First-principles data

- Sr₅O₄ [I4/m, No. 87]: r2SCAN meta-GGA E_form -2.55 eV/atom
- Sc2Co3Si [P63/mmc], (20-23) surface, no spin: DFT (PBEsol) γ_surf 2.29 J m-2
- LaZrO₂ [P3, No. 143]: r2SCAN meta-GGA cell volume per atom 16.9 A^3/atom
- Fe4Rh3Pd [Im-3m]: r2SCAN meta-GGA crystallographic density Dx 9.79 g/cm^3, formation energy with respect to competing phases 42 meV/atom, cohesion energy 5.06 eV/atom, total density of states (TDOS) at EF 0.85 per eV per atom